{"formula": "Ag2Pt6B", "sg": "#225", "xc": "PET-MAD-S 1.6 (machine-learned potential)", "longitudinal wave velocity of the polycrystalline aggregate [km/s]": 3.780, "aggregate shear-wave velocity V_S [km/s]": 1.603, "Debye temperature from elastic constants [K]": 218.3}